bcc K(110) on top of cubic Ba3SnO(110)
functional: r2SCAN+rVV10
ideal work of separation: 0.338 J/m2
minimum interfacial distance: 2.76 Å
contact potential difference Φ(K) − Φ(Ba3SnO): 0.638 eV

Fm-3m Al(100) on P4/nmm LaOCl(001)
functional: r2SCAN+rVV10
minimum interfacial distance: 3.27 Å
interface dipole (ID): 0.266 eV

cubic CdS(100) on top of orthorhombic PbZrO3(001)
functional: r2SCAN+rVV10
ideal work of separation: 1.02 J/m2
minimum interfacial distance: 2.18 Å
interface dipole (ID): -0.0168 eV

hexagonal Ru(0001) on top of rhombohedral Al2O3(0001)
functional: r2SCAN+rVV10
minimum interfacial distance: 2.38 Å
interface dipole (ID): 1.93 eV

cubic SnF3(100) on top of rock-salt MgO(100)
functional: r2SCAN+rVV10
ideal work of separation: 0.639 J/m2
minimum interfacial distance: 1.99 Å
interface dipole (ID): 1.96 eV

cubic SrF2(110) on top of cubic ScF3(110)
functional: r2SCAN+rVV10
ideal work of separation: 1.33 J/m2
minimum interfacial distance: 2.11 Å
interface dipole (ID): -4.92 eV

trirutile ZnSb2O6(100) on top of cubic KZnF3(100)
functional: r2SCAN+rVV10
ideal work of separation: 1.06 J/m2
minimum interfacial distance: 1.93 Å
interface dipole (ID): 1.69 eV

GaSb0.8125As0.1875/Ga0.6875In0.3125As heterojunction, strained to In0.375Al0.625As (001)
functional: HSE06 with spin–orbit coupling
Ec(In0.3125Ga0.6875As) - Ec(GaAs0.1875Sb0.8125): -0.678 eV
Ev(GaAs0.1875Sb0.8125) - Ev(In0.3125Ga0.6875As): 0.723 eV
theoretical bandgap of GaSb0.8125As0.1875: 0.673 eV
theoretical bandgap of Ga0.6875In0.3125As: 0.719 eV